Calculated properties

r2SCAN+rVV10 run on HfHgRb2I6 (R-3) finished: electric field gradient (EFG) V_zz at mercury nuclei = 7.99 ×10²¹ V/m², EFG asymmetry (Hg) = 0.00
r2SCAN+rVV10 with HSE06 band edges run on Ba2OTe (P4/nmm), Te-on-O antisite, under the most favorable growth conditions for the defect (remark: further charges may be stable) finished: formation energy at the VBM for charge state 0 = 3.58 eV
r2SCAN with HSE06 band edges run on TiMg4N4 (P-1), Ti-on-Mg antisite, Wyckoff 2i, x = 0.25, y = 0.74, z = 0.5, growth conditions giving the defect its lowest formation energy (remark: further charges may be stable) finished: defect formation enthalpy with the Fermi energy at midgap = -0.45 eV
HSE06 hybrid DFT run on As0.733Bi1.267Te3 (R-3m), substitutionally disordered alloy finished: separation between the VBM and the conduction-band edge close to wave vector (0, 0.1, 1.18) = 0.96 eV
r2SCAN with spin–orbit coupling run on GaPd6Cr (P4/mmm) finished: orbital moment per Cr atom (M ∥ c) = 0.001 μB, Cr orbital moment for magnetization along the a axis = 0.011 μB
r2SCAN with HSE06 band edges run on monoclinic lanthanum tantalate, W-on-Ta substitution, under the most favorable growth conditions for the defect finished: formation energy at the VBM for charge state +1 = -3.35 eV, formation energy at the VBM for charge state 0 = 0.62 eV, formation energy at the VBM for charge state -1 = 4.76 eV, formation energy at the VBM for charge state -2 = 9.52 eV
r2SCAN with spin–orbit coupling run on MnHfAs2 (P-6m2) finished: magnetocrystalline anisotropy K = -0.31 MJ/m³, magnetocrystalline anisotropy energy = -0.15 meV per magnetic atom
r2SCAN meta-GGA run on Ca3Sc2Ge3O12 (calcium scandium germanate) (Ia-3d), T/K = 300 finished: lattice thermal conductivity κ_L = 5.4 W/mK, isotope-pure lattice thermal conductivity (LTC) = 5.5 W/mK, lattice thermal conductivity of a polycrystal with 100 nm grains = 3.7 W/mK, thermal diffusivity due to phonons = 2.1 mm²/s, C_V = 2.54 MJ/(m³ K), heat-capacity-weighted anharmonic linewidth-to-frequency ratio in percent = 1.4
r2SCAN meta-GGA run on ZnIrNi (I4mm), recoil-free γ-ray resonance absorption by iridium-193 finished: QS(Ir) = 1.29 mm/s, electric field gradient (EFG) V_zz at iridium nuclei = 8.38 ×10²¹ V/m², EFG asymmetry (Ir) = 0.00
r2SCAN with spin–orbit coupling run on Pt4Pd7Ru (P-3m1) finished: orbital moment per Ru atom (M ∥ c) = 0.002 μB, Ru orbital moment for magnetization along the a axis = 0.002 μB
r2SCAN meta-GGA run on Zn2PtLa2 (C2/m) finished: electric field gradient (EFG) V_zz at platinum nuclei = 32.1 ×10²¹ V/m², EFG asymmetry (Pt) = 0.73
GW (G0W0 from r2SCAN) run on Ru2Si3 (ruthenium sesquisilicide) (Pbcn) finished: calculated lowest direct bandgap = 0.92 eV, calculated SOC-corrected band gap = 0.92 eV, calculated minimum direct band gap with spin-orbit coupling = 0.92 eV; vs experiment: band gap 0.7 eV (low-temperature, thermal gap, approximate)